PBE gives the (100) face of D022 tantalum trialuminide (film 7.7 angstroms in thickness) a surface energy of 2.0 J/m2.

vdW-DF-cx gives the (11-20) surface of TiNbCN (P3m1) (4.4 Å film) (remark: doubtful: it includes the strain energy of another functional's geometry) a surface energy of 3.1 J/m2.

PET-OMAD-S (machine-learned potential) predicts that the (100) face of TaSiAs (P4/nmm, no. 129) (film 3.5 angstroms in thickness) has a surface energy of 1.7 J/m2.

PBE+D3 predicts that SnGe3 (R3m) has a density of states within about 0.2 eV of the Fermi energy of 0.060 states/eV per atom.

PBE predicts that Mn on a lattice site in bcc vanadium metal (1 in every 32 substituted) has a substitution energy of -0.6 eV.

PBEsol gives LaSbTe (P4/nmm, no. 129) a formation enthalpy of -1.3 eV/atom.

PBE predicts that Ba2Sr2MoRuO8 (Amm2) has a cell parameter a of 5.594 Å, a b of 5.598 Å and a c-axis lattice parameter of 13.28 Å.

PBEsol predicts that the (110) face of zinc-blende aluminium antimonide (film 17.6 angstroms in thickness) (remark: doubtful: it includes the strain energy of another functional's geometry) has a surface energy of 0.6 J/m2.

r2SCAN gives the (100) face of CrWSi4 (C2/m, no. 12) (film 11.5 angstroms in thickness) (remark: doubtful) a surface energy of 2.5 J/m2.

LDA predicts that the neutral Mo vacancy (next to 6 Se) in MoSeTe (P-6m2, no. 187) (24-atom supercell, referenced to the pure elements) (remark: doubtful) has a formation energy E_f of 5.3 eV.

PBEsol gives TaNbN2 (Imm2) a cell volume per atom of 11 Å³/atom.

HSE06@PBE predicts that the (010) face of Sr2CN2Cl2 (C2/m, no. 12) (film 4.2 angstroms in thickness) has a calculated direct band gap of 4.371 eV.